First-principles data

Formula; Symmetry; Functional; Remark; Result
Sr2CuInO3S; P4/nmm; r²SCAN shifted to the HSE06 gap; -; "refractive index at long wavelengths 2.16; electronic permittivity 4.66; refractive index at 589 nm 2.30; birefringence at long wavelengths 0.024; birefringence at 589 nm 0.055; onset of direct absorption at 1 per μm 2.13 eV"
orthorhombic SrZnP2; Pnma; r2SCAN meta-GGA; -; "sunlight absorbed by an opaque piece 68 %; daylight through a 10 nm film 54 %; width of hyperbolic range 0.00 eV; mean interband ε2 from 800 to 2500 nm 5.8"
tetragonal IrPdAl2; P4/mmm; r2SCAN meta-GGA; -; "unscreened plasma energy of free electrons 6.19 eV; least unscreened plasma energy over polarisations 5.46 eV; lowest plasmon 20.42 eV; plasmonic quality −ε1/ε2 at 633 nm 0.09; sunlight absorbed by an opaque piece 42 %; daylight through a 10 nm film 39 %"
tetragonal VRh6Ge; P4/mmm; r2SCAN meta-GGA; -; "permittivity at 633 nm (ε1) -15; permittivity at 633 nm (ε2) 53"
V2Te3; P21/m; r2SCAN meta-GGA; -; "electrons per atom (filled shells, V 3d) 3.8; band centre from the Fermi level (filled shells, V 3d) -1.78 eV; electrons per atom (filled shells, Te 5s) 1.8; band centre from the Fermi level (filled shells, Te 5s) -11.47 eV; electrons per atom (filled shells, Te 5p) 4.5; band centre from the Fermi level (filled shells, Te 5p) -3.13 eV"
tetragonal Y4ScSb5; I4/m; r²SCAN+rVV10; metallic, and in good metals electrons carry most of the heat; "bulk over shear modulus 1.64; longitudinal sound speed 4.54 km/s; transverse sound speed 2.63 km/s; mean sound speed 2.92 km/s; Debye temperature 284 K; minimum lattice thermal conductivity 0.58 W/(m K)"
triclinic Ba2MgV2Si4O14; P1; r²SCAN+U shifted to the HSE06 gap; -; "computed onset above band gap 0.02 eV; onset of direct absorption at 10 per μm 2.55 eV; direct absorption at 589 nm 0.00 per μm; efficiency of an ideal solar cell 0.5 μm thick by direct absorption 6.5 %"
triclinic Nb2Br8Cl; P-1; r²SCAN+rVV10; -; mean electron effective mass 1.80 electron masses
orthorhombic Y2NbCo2; Immm; r2SCAN meta-GGA; -; "elastic constant (C11) 119 GPa; elastic constant (C12) 103 GPa; elastic constant (C13) 62.1 GPa; elastic constant (C22) 148 GPa; elastic constant (C23) 46.1 GPa; elastic constant (C33) 147 GPa"
orthorhombic LiTiMoO4; Cmcm; HSE06 hybrid DFT; -; computed least direct gap 3.01 eV
cubic TiNbMnFe; F-43m; r2SCAN meta-GGA; -; "permittivity at 633 nm (ε1) 20; permittivity at 633 nm (ε2) 38"
Ti5NbAl2; I4/mmm; r2SCAN meta-GGA; -; net magnetic moment 0.0 μB per atom